Formula & Symmetry & Theory & DOS within ~0.2 eV of E$_{F}$ [states/eV per atom] & Unscreened plasma energy averaged over polarisation directions [eV] & ħω_p,ab [eV] & ħω_p,c [eV] & ⟨ρλ⟩ (orientational average) [10⁻¹⁶ Ω m²] & Resistivity–mean free path product in the basal plane [10⁻¹⁶ Ω m²] \\
\hline
RuLiZn2 & P4/mmm & DFT-r2SCAN & 0.381 & 5.517 & 5.945 & 4.543 & 11.07 & 9.656 \\